[r2SCAN] ordered Ge0.125Si0.875 (R3m), B atom occupying a Si lattice site (B(Si)) (site 6 of 7), sublattice concentration 1/28: calculated maximum gap around the Fermi energy = 0.630 eV, calculated energy of the lowest unoccupied state relative to the highest occupied state = 0.000 eV